We ran PET-MAD-S 1.6 (machine-learned potential) on CaCl4CsRb (space group I4mm) and found that its ΔEf is -2.51 eV per atom.
When Ba2AuO2I (space group R-3m) is calculated with BEEF-vdW (remark: doubtful), the hole eff. mass (directional harmonic avg.) is 4.896 m_0.
When a (001) surface slab of Ni4O5Zn (parent-cubic {110} orientation, thickness of about 7 Å, with replacement of the outermost nickel by iron) is calculated with PBEsol, the WF is 4.13 eV.
When Sn substituting for Al (SnAl) (next to 4 Rh and 4 Ru) in Al4RhRu3 (space group P4/mmm) (on 1 of 16 sublattice sites) is calculated with r2SCAN+SOC (remark: doubtful), the density of electronic states g(E) within roughly 0.4 eV on either side of the Fermi level is 0.521 states/eV per atom.
When the (110) surface of Ni3CuAl2 (space group P4/mmm) (4.1 Å film) is calculated with HISS (remark: doubtful: it includes the strain energy of another functional's geometry), the specific surface energy is 1.80 J m⁻².
We ran r2SCAN+rVV10 on Al substituting for Ge (AlGe) (next to 1 S) in Ge2STe (space group Pmc2_1) (on 1 of 16 sublattice sites) and found that its unit cell dimension a is 3.869 angstrom, its lattice constant b is 4.529 angstrom, its cell length c is 11.23 angstrom, its average distance from the impurity site to its closest neighbour is 2.274 angstrom and its relative change in volume per atom is -0.877 %.
We ran MS0 on a sheet of In2SiS3 (space group P-1) (1 layer) and found that its EA is 2.64 eV.
When a neutral Pd vacancy (VPd) (site 2 of 3) in Bi3GePd4Sr2 (space group P-4m2) (30-site supercell, all Δμ = 0 relative to the elemental phases) is calculated with MS-B86bl (remark: doubtful: it includes the strain energy of another functional's geometry), the ΔEf is 0.72 eV.
When BeGeN2 (space group I-42d) is calculated with PET-OMAD-S (machine-learned potential), the elastic modulus C44 is 185.4 GPa, the isotropic Poisson ratio (VRH) is 0.210, the longitudinal sound velocity vl (polycrystalline) is 8.799 km s⁻¹, the transverse sound velocity vt of the polycrystalline aggregate is 5.330 km s⁻¹ and the elastic Debye temperature θD is 837.4 K.
When a neutral Cl-on-S antisite (ClS) in Cl6Hg3S2Zr (space group P2_1/c) (48-site supercell, all Δμ = 0 relative to the elemental phases) is calculated with PBEsol, the ΔEf is 1.02 eV.
When Nb substituting for Si in β-Si3N4 (space group P63/m) (1 in 18) is calculated with r2SCAN+rVV10, the total magnetic moment per cell is 1 μ_B and the highest spin moment of any atom is 0.684 μ_B.
When NiPt4(110) (space group I4/m) (12.9 Å thick film) is calculated with BEEF-vdW (remark: doubtful), the WF is 5.54 eV.
When a sheet of CdGeBr4 (space group C2/m) (1 layer) is calculated with LDA (remark: doubtful: it includes the strain energy of another functional's geometry), the ΔEf is -0.94 eV per atom.
When Ge substituting for C (GeC) in CMn3Sn (space group Pm-3m) (on 1 of 8 sublattice sites) is calculated with PBEsol, the density of electronic states g(E) within roughly 0.4 eV on either side of the Fermi level is 0.865 states/eV per atom, the degree of spin polarisation around EF is -23.20 % and the highest spin moment of any atom is 1.198 μ_B.
We ran r2SCAN+D3(BJ) on Br substituting for O (Br_{O}) (site 5 of 5) in beta-O5V2 (on 1 of 20 sublattice sites) (remark: doubtful: differences from other cells or methods may come from unequal k-meshes, smearings or other settings) and found that its highest spin moment of any atom is 0.231 μ_B.
When a neutral W vacancy (VW) (next to 3 S and 3 Se) in MoS6Se2W3 (space group P-6m2) (cell size N_atoms = 36) is calculated with mBEEF (remark: doubtful), the total magnetic moment per cell is 0.190 μ_B and the highest spin moment of any atom is 0.063 μ_B.